Simulation summary

Si(100)-(2×1), with one Cl on each dimer atom, recoil ejection of Cl from the surface, kick 50° from the outward normal at a random open azimuth to the Cl atom, which has 1 Cl-Si bond to the surface and is outermost, 1.18 nm² cell at 0 K, one trajectory after a recoil of 5.899 eV by r2SCAN molecular dynamics -> outward z-displacement of Cl at time 16.68 fs 0.54 Å, outward z-displacement of Cl at time 39.2 fs 1.03 Å, outward z-displacement of Cl at time 68.08 fs 1.51 Å, outward z-displacement of Cl at time 99.98 fs 2.04 Å, outward z-displacement of Cl at time 129.4 fs 2.51 Å, outward z-displacement of Cl at time 162.96 fs 3.05 Å
(100)-oriented Si0.5Ge0.5 (2×1 surface reconstruction, termination of 1 Cl/dimer atom), recoil ejection of Cl from the surface, 4.012 eV Cl recoil perpendicular to and away from the surface, outermost site, 1 Cl–Ge surface bond, cell area 1.22 nm², 0 K, one run by r2SCAN molecular dynamics -> outward z-displacement of Cl at time 13.2 fs 0.58 Å, outward z-displacement of Cl at time 25.19 fs 1.02 Å, outward z-displacement of Cl at time 43.29 fs 1.55 Å, outward z-displacement of Cl at time 66.33 fs 2.05 Å, outward z-displacement of Cl at time 94.15 fs 2.53 Å
initially bare TiN(100), then modified (added Cl: 2.8 per nm²), recoil ejection of Cl from the surface, kick along the outward normal to the Cl atom, which has 1 Cl-Ti bond to the surface and is outermost, 0.71 nm² cell at 0 K, one trajectory after a recoil of 4.378 eV by r2SCAN molecular dynamics (remark: the fragment may still share charge with the slab where its flight was stopped) -> outward z-displacement of Cl at time 10.63 fs 0.50 Å, outward z-displacement of Cl at time 23.5 fs 1.04 Å, outward z-displacement of Cl at time 38.79 fs 1.57 Å, outward z-displacement of Cl at time 55.63 fs 2.07 Å, outward z-displacement of Cl at time 72.47 fs 2.52 Å